formula & symmetry & case & method & reciprocal of the direction-averaged inverse hole effective mass [m_e] \\
\hline
Sn2Pb2GeSTe4 & No. 44 & - & DFT (r2SCAN) & 0.095 \\
Ge3Cl4Br2 & P-3m1 & on the lattice of Sn3Cl4Br2 & GLLB-SC & 1.922 \\